[GGA-PBE] LiMnCrO4 (Imma): maximum on-site magnetic moment = 2.42 μB, magnetization = 0.00 T, energetic preference for ferromagnetism over the lowest-lying alternative ordering = -61 meV per magnetic atom
[an optimally tuned hybrid (PBE-based, with a spin-orbit correction)] Tl2Hg3S4 (P1): calculated direct–fundamental bandgap difference (optimally tuned hybrid functional) = 0.36 eV
[r²SCAN+U+rVV10] VRbO2 (I-42d, No. 122): E_f = -2.14 eV per atom
[GGA-PBE] CuLa2NSe2 (Ibam, No. 72): calculated energy gap = 0.94 eV
[HSE06+D3] SiH3Cl (Cmc2_1, No. 36): calculated energy gap = 6.76 eV
[rev-vdW-DF2] BSCl (Amm2, No. 38): atomic volume = 21.8 Å3/atom
[PBEsol+DMFT at 600 K, paramagnetic] MnCr2O6 (P42/mnm), double counting: following, kelvin: 600: calculated paramagnetic-phase band gap from dynamical mean-field theory = 0.0 eV, maximum persistent local magnetic moment along one axis in the paramagnetic state (DMFT) = 2.8 μB, maximum DMFT instantaneous local moment √⟨m_z²⟩ = 3.06 μB
[GGA-PBE] Na2Pd (I4/mcm), no spin: E_f = -0.10 eV per atom